Computed values

scandium(III) telluride (Sc2Te3) [#15] was studied in PET-OMAD-S (machine-learned potential), where its shear modulus (Hill average) equals 29.01 GPa, its Young's modulus (Hill average) equals 70.19 GPa, its Poisson's ratio (Hill average) equals 0.210, its longitudinal speed of sound in a polycrystal equals 3.792 km/s, its transverse speed of sound in a polycrystal equals 2.298 km/s and its elastic Debye temperature equals 247.3 K.

Within SevenNet-0 (machine-learned potential), AgInSTe [#24] is found to have a shear modulus (Hill average) of 9.37 GPa, a Young's modulus (Hill average) of 25.96 GPa, a highest zone-centre vibration of the computed cell of 248.6 cm⁻¹, a Poisson's ratio (Hill average) of 0.385, a longitudinal speed of sound in a polycrystal of 3.085 km/s and a transverse speed of sound in a polycrystal of 1.333 km/s.